DFT results

* Mg6TiO8 [Fm-3m]: HSE06 hybrid DFT calculated VBM–CBM gap 5.52 eV
* trigonal LaCu3P2 [P-3m1]: HSE06 hybrid DFT calculated VBM–CBM gap 0.00 eV
* NiAs-type AlAs [P6_3/mmc], ε_biax = -1% in the (0001) plane: GGA-PBEsol calculated VBM–CBM gap 0.00 eV [experiment: unstrained AlAs (zincblende, F-43m): band gap 2.13 eV (300 K)]
* rhombohedral Mn3Pt2Fe3 [R-3m]: HISS (remark: not the ground state) calculated VBM–CBM gap 0.00 eV
* monoclinic Sc2CoGaGe [C2/m]: HSE06 hybrid DFT calculated VBM–CBM gap 0.00 eV
* tetragonal ordered Mg0.6Hg0.4Se [I-4m2]: DD-r²SCANH calculated VBM–CBM gap 1.60 eV
* hexagonal Sn6CuTeSe [P-6]: HSE06 hybrid DFT calculated VBM–CBM gap 0.00 eV
* trigonal NiAu2In3 [P3m1]: BLYP calculated VBM–CBM gap 0.00 eV
* monoclinic Hf3O5 [C2/c]: r2SCAN meta-GGA calculated VBM–CBM gap 0.00 eV
* orthorhombic Hf4NbCrN6 [Amm2]: PBEsol+SOC calculated VBM–CBM gap 0.00 eV
* trigonal ordered Ga0.5Al0.5As [P3m1], in the InAlAs2 lattice: r2SCAN meta-GGA calculated VBM–CBM gap 0.57 eV
* rhombohedral MgCN2 [R-3m]: GW (G₀W₀@PBE) calculated VBM–CBM gap 6.25 eV